Calculated properties

Within PBEsol, S substituting for P (site 1 of 3) in Ga6NP3As2 [P1] (1 in 6) is found to have a theoretical HOMO-LUMO energy gap ΔE_HL of 0.000 eV. Rb2FeSe2O6 [R-3m] was studied in M08-HX, where its theoretical HOMO-LUMO energy gap ΔE_HL equals 7.364 eV and its largest local spin magnetic moment μ_spin equals 3.763 Bohr magnetons. The point defect Va_C (q = 0) (site 5 of 7) in Si5C7 [Pm] (simulation box of 24 atoms) was studied in HSE06, where its theoretical HOMO-LUMO energy gap ΔE_HL equals 0.000 eV. Within r2SCAN, Hg3Cd5Se4Te4 [Pm] is found to have a theoretical HOMO-LUMO energy gap ΔE_HL of 0.155 eV.